Simulation summary

Q: What does DD-PBE0 on HSE06 geometries give for a substitutional selenium dopant neighboring a monovacancy in Si (charge -1, spin 1/2, about Cs symmetry, nucleus: Si with 4 Si at 2.36 Å, 4.05 Å from the atom with the most spin, mean of 2 alike) (remark: sensitive to the k-mesh)?
A: The net spin on the atom (in its Voronoi cell) is 0.018 electrons.